DFT results

Formula & Space group & System & Method & Remark & Substitution energy [eV] \\
\hline
CuGe3As4 & Pmn21 & Ga substituting for As (site 1 of 3), 1 in 16 & DFT (LDA) & doubtful: it includes the strain energy of another functional's geometry & -0.4 \\
HfBa$_{4}$O$_{6}$ & R$\bar{3}$c & strontium substituting for barium (6-fold site), 1 in 16 & r2SCAN+D3(BJ) & - & -0.7 \\
BaPdSiGe₂ & I4mm & Sn at the Ge position (Sn_Ge), substituted fraction x = 1/10 & r2SCAN+rVV10+SOC & doubtful: it includes the strain energy of another functional's geometry & 0.1 \\
V$_{2}$TiN & P4/nmm & manganese substituting for titanium, 1 in 8 & SevenNet-0 (machine-learned potential) & - & 2.4 \\
stannite-type SnZnCu$_{2}$S$_{4}$ & - & ruthenium substituting for tin, 1 in 4 & PET-OMat-S (machine-learned potential) & - & 1.4 \\
ZrTeS4 & - & Sb substituting for Te in a sheet, 1 in 6 & DFT (LDA) & doubtful: it includes the strain energy of another functional's geometry & -0.5 \\
BeZn7Te8 & Amm2 & In substituting for Zn (site 1 of 4), 1 in 14 & PET-MAD-S 1.6 (machine-learned potential) & - & 0.6 \\
In$_{2}$CuS$_{2}$Se$_{2}$ & C2 & arsenic substituting for selenium, 1 in 10 & N12 & doubtful: it includes the strain energy of another functional's geometry & 0.9 \\
LaCu2Zn4 & I4/mmm & Y substituting for La, 1 in 4 & PET-MAD-S 1.6 (machine-learned potential) & - & -0.2 \\
Nb3Se4 & P63/m & Lu substituting for Nb, 1 in 12 & PET-OMat-S (machine-learned potential) & - & -1.2 \\
ZnIr$_{2}$Y$_{3}$Mg$_{3}$ & P31m & tantalum substituting for yttrium, 1 in 9 & hybrid DFT (HSE06) & - & 1.7 \\
ordered HfSb$_{0.25}$As$_{0.5}$P$_{0.25}$ & P$\bar{6}$m2 & silver substituting for antimony, 1 in 4 & PET-OMAD-S (machine-learned potential) & - & 1.8 \\